With HSE12s, we obtain for Ag4Sn2BiSb (space group F222, orthorhombic) an average DOS within approximately ±0.2 eV of the Fermi level of 0.409 states/eV per atom. Calculations on Sc6AlGaO2 (space group Fmmm, orthorhombic) with DFT (r2SCAN) yield an average DOS within approximately ±0.2 eV of the Fermi level of 0.527 states/eV per atom. With AM05, we obtain for CoAgRu6 (space group P2/m, monoclinic) an average DOS within approximately ±0.2 eV of the Fermi level of 1.112 states/eV per atom, a spin polarisation near the Fermi level of -17.15 % and a maximum local spin moment of 1.433 Bohr magnetons. Calculations on Cu3In2Bi (space group Amm2, orthorhombic) (external pressure of 10 GPa) with LAK yield an average DOS within approximately ±0.2 eV of the Fermi level of 0.302 states/eV per atom. With DFT (LDA), we obtain for BaScB2O6 (space group R-3, rhombohedral) an average DOS within approximately ±0.2 eV of the Fermi level of 0.493 states/eV per atom. Calculations on Ru3Ge (space group P63/mmc, hexagonal) (lattice fixed to that of Fe3Ge) with WC yield an average DOS within approximately ±0.2 eV of the Fermi level of 1.474 states/eV per atom. Calculations on Co5WSi4 (space group P4/mmm) with TM yield an average DOS within approximately ±0.2 eV of the Fermi level of 0.378 states/eV per atom, a spin polarisation near the Fermi level of 32.07 % and a maximum local spin moment of 0.834 Bohr magnetons. With DFT (LDA), we obtain for CdI2-type hafnium ditelluride an average DOS within approximately ±0.2 eV of the Fermi level of 0.285 states/eV per atom and a mean Fermi speed of 4.238 10⁵ m/s. With optPBE-vdW, we obtain for Nb3B4 (space group Immm, orthorhombic) (uniaxial strain ∥ [100]: +1.2%) an average DOS within approximately ±0.2 eV of the Fermi level of 0.299 states/eV per atom. Calculations on Hg2SnS2Te (space group I4/mmm, tetragonal) (external pressure of 3 GPa) with DFT (r2SCAN) yield an average DOS within approximately ±0.2 eV of the Fermi level of 0.264 states/eV per atom. Calculations on Ti2Ag (space group I4/mmm, tetragonal) with DFT (r2SCAN) yield an average DOS within approximately ±0.2 eV of the Fermi level of 0.590 states/eV per atom and a mean Fermi speed of 3.686 10⁵ m/s. With r2SCAN+SOC, we obtain for Sc5PdIn4 (space group P4/mmm, tetragonal) (remark: doubtful: the average over energy may be far from the value at the Fermi level itself, and can even change the other way) an average DOS within approximately ±0.2 eV of the Fermi level of 0.716 states/eV per atom. With TASK, we obtain for Pt3AgNi4 (space group P2/m, monoclinic) an average DOS within approximately ±0.2 eV of the Fermi level of 0.885 states/eV per atom, a spin polarisation near the Fermi level of -65.97 % and a maximum local spin moment of 0.920 Bohr magnetons. Calculations on Y4AlS3 (space group I4/mmm, tetragonal) with WC yield an average DOS within approximately ±0.2 eV of the Fermi level of 0.291 states/eV per atom. Calculations on YNiGe (space group P63/mmc, hexagonal) with MGGAC yield an average DOS within approximately ±0.2 eV of the Fermi level of 0.836 states/eV per atom. Calculations on Zr2PbP (space group P63/mmc, hexagonal) (under biaxial strain of -1.5% in the (10-10) plane, other dimensions fixed) with BLYP (remark: doubtful: the average over energy may be far from the value at the Fermi level itself, and can even change the other way) yield an average DOS within approximately ±0.2 eV of the Fermi level of 0.741 states/eV per atom. With DFT (r2SCAN), we obtain for MnCu5As (space group P4/mmm) (at 20 GPa) an average DOS within approximately ±0.2 eV of the Fermi level of 0.439 states/eV per atom, a spin polarisation near the Fermi level of -21.35 % and a maximum local spin moment of 3.874 Bohr magnetons. Calculations on ScGe3 (space group Cmcm) with DFT (PBEsol) yield an average DOS within approximately ±0.2 eV of the Fermi level of 0.349 states/eV per atom. With DFT (r2SCAN), we obtain for As4Te3 (space group R-3m, rhombohedral) (+0.8% (0001) biaxial strain) an average DOS within approximately ±0.2 eV of the Fermi level of 0.071 states/eV per atom, a strain energy per atom of 0.898 meV/atom and a mean in-plane normal stress in the tension-positive convention of 0.674 GPa. Calculations on Ti5Al2C3 (space group R-3m) with vdW-DF-C09 (remark: doubtful) yield an average DOS within approximately ±0.2 eV of the Fermi level of 0.312 states/eV per atom. With DFT (r2SCAN), we obtain for Pt4CoNi5 (space group P4/mmm, tetragonal) an average DOS within approximately ±0.2 eV of the Fermi level of 1.053 states/eV per atom, a spin polarisation near the Fermi level of -65.80 %, a maximum local spin moment of 2.076 Bohr magnetons and an orbital contribution to the magnetic moment of the most magnetic element of 0.089 Bohr magnetons. Calculations on Ni2GeSi (space group P4/nmm, tetragonal) (+3% (001) biaxial strain) with DFT (PBEsol) yield an average DOS within approximately ±0.2 eV of the Fermi level of 0.325 states/eV per atom and a mean in-plane normal stress in the tension-positive convention of 7.033 GPa. With rev-vdW-DF2, we obtain for GeSe2 (germanium diselenide) (space group P-3m1, trigonal) an average DOS within approximately ±0.2 eV of the Fermi level of 0.384 states/eV per atom, a mean Fermi speed of 3.060 10⁵ m/s, a G_Hill of 15.98 GPa, a polycrystalline Young's modulus (Hill) of 41.45 GPa, an energy relative to the P41212 phase of 36.66 meV/atom and a Hill-averaged Poisson ratio of 0.297. As measured, GeSe2 (amorphous) has a shear modulus of 11 GPa and a Young's modulus of 27.5 GPa. Calculations on NbAu2Co (space group P4/mmm) with PBEsol+SOC yield an average DOS within approximately ±0.2 eV of the Fermi level of 1.363 states/eV per atom, a maximum local spin moment of 1.097 Bohr magnetons and a maximum absolute site-resolved orbital moment m_orb of 0.005 Bohr magnetons.